When a free-standing (010) slab of monoclinic (P21/c) ZrO₂ with 6 cation layers (1×2 cell, bare) is calculated with LDA on r2SCAN+rVV10 geometries (remark: not checked against measurements), the surface energy per unit area (mean of both faces) is 1.58 J/m^2, the energy with respect to the bulk monoclinic (P21/c) phase is 440.8 meV per cation and the magnitude of the vacuum-level offset between the two faces is 0.00 eV.